Simulation summary

formula & symmetry & system & theory & remark & ordinary Hall coefficient for B ∥ a and ω$_{cτ}$ ≪ 1 at 295 K (R$_{H}$ < 0 for electrons) [×10⁻¹⁰ m³/C] & 295 K ordinary Hall coeff. (low field, B along b, − for electrons, + for holes) [×10⁻¹⁰ m³/C] & low-field ordinary Hall coeff. (295 K, B ∥ c, n-type negative) [×10⁻¹⁰ m³/C] & ordinary Hall effect (OHE) coefficient averaged over orientations at 295 K (weak field, negative for electrons) [×10⁻¹⁰ m³/C] \\
\hline
RhGa$_{3}$ & Cmcm & r²SCAN meta-GGA geometry, axes labelled b, c, a from longest to shortest & PBEsol + Boltzmann transport with a constant relaxation time & the same calculation in r2SCAN missed its lab check on Hall coefficients for a constant mean free path & 5.50 & 3.46 & 2.38 & 3.78 \\